Computed values

SiCl3N(C(CH3)(NCH3))(CH3) adsorbed on Si-terminated NiSi2(111)
functional: RPBE//rev-vdW-DF2
remark: the same calculation in rev-vdW-DF2 missed its lab check; a lower, chelated state may have been missed
surface binding energy of the adsorbate, Eb (negative if bound): 0.90 eV
formation energy, gas references CH₄, NH₃, SiH₄, HCl and H₂: 3.84 eV

gaseous InCl(OMe)⁻, singlet, anion of: chloro(methoxo)indium
functional: ωB97X-D3(BJ)
zero-point energy: 1.115 eV
lowest normal-mode frequency (harmonic): 64 cm⁻¹
largest harmonic wavenumber: 3017 cm⁻¹

monoclinic HfO2 [P21/c], interstitial Rh, net spin 1 μB at charge 0 and 0 μB at charge -1
functional: DD-r2SCAN
remark: one charge is never the lowest (negative U)
generalized coordinate change ΔQ, charge states 0/-1: 8.79 amu^½ Å
maximum displacement of any atom between the q = 0 and q = -1 geometries: 0.75 Å

gas-phase dissociative ionization e⁻ + WO2(OMe)2 → WO2(OMe)⁺ + OCH3 + 2 e⁻
functional: PBE0-D3(BJ)//ωB97X-D3(BJ)
remark: not checked against measurements
thermochemical onset at 0 K: 13.20 eV

amorphous Ta₂O₅ surface with an OH density of 4.7 nm⁻², reaction O-H* + Hf(NMe2)4 → O-Hf(NMe2)3* + HNMe2 (Hf(NMe2)4 = tetrakis(dimethylamido)hafnium) at a full inhibitor layer of aniline (bound by aniline + OH* → C6H6N* + H2O; 3.9 per nm²), less one molecule per cell,, 1.27 nm² surface unit cell, gas-phase pressure of 10 Pa
functional: transition-state theory on optB88-vdW//r2SCAN+rVV10
remark: not checked against measurements; from a constrained structure, not a true saddle; one patch of a glass that a learned potential made; the slab has a lower form; the top may be a constrained point on the way into the layer; with estimated vibrations
log10(net TOF / s⁻¹) at 150 °C, without competing reactions: 1.7
log10(net TOF / s⁻¹) at 250 °C, without competing reactions: 0.1
log10(net TOF / s⁻¹) at 350 °C, without competing reactions: -1.0

indium zinc oxide (amorphous, 1 In per 2 Zn), Zn atom (bonded to 5 O at 2.00 to 2.12 Å), sample 2, generated by quenching, no defect introduced
functional: r2SCAN with semicore states
remark: such values missed their lab check; a learned potential made the glass
⁶⁷Zn quadrupole coupling C_Q (eQV_zz/h): 7.5 MHz

SiI₂CH₂CHCH₂ adsorbate on CoSi₂(111), Si-terminated
functional: r2SCAN+rVV10//rev-vdW-DF2
remark: the same calculation in rev-vdW-DF2 missed its lab check
formation energy relative to CH₄(g), SiH₄(g), HI(g) and H₂(g): -0.37 eV

diamond cubic Si [Fd-3m], Ca on Si's site
functional: DD-RSH-CAM
remark: a charge may not be stable
lowest thermodynamically stable charge state: -2 e

the Σ3 (10-10) twin boundary in corundum Al2O3
functional: DFT-HSE06
remark: from thin grains and few k-points, so it can be tenths of an eV off
calculated band-gap energy: 7.66 eV
highest occupied level relative to the bulk valence band maximum: 0.49 eV
lowest unoccupied state energy referenced to the bulk conduction-band minimum: -0.01 eV

the reaction Mo((CH3)3CNH2)N* → MoN* + (CH3)3CNH2* on Mo/N-terminated β-Mo2N(001)
functional: optB88-vdW//rev-vdW-DF2
remark: this method puts whole depositions too far uphill
surface reaction energy ΔE, each adsorbate in its own cell: 0.24 eV

gas-phase ion-pair dissociation e⁻ + CH₂ClI → CH₂Cl⁺ + I⁻ + e⁻
functional: PBE0-D3(BJ)//ωB97X-D3(BJ)
remark: not checked against measurements
thermochemical onset at 0 K: 7.95 eV

intermediate in the gas-phase ligand-exchange reaction Ta(CH₃O)₅ + AlH₃ → TaH(CH₃O)₄ + AlH₂(CH₃O), singlet state, after bond formation but before bond cleavage
functional: ωB97X-D3(BJ)
r(Al–O) for the bond made in the reaction: 1.83 Å
Mayer bond order of the Al–O bond formed in the reaction: 0.68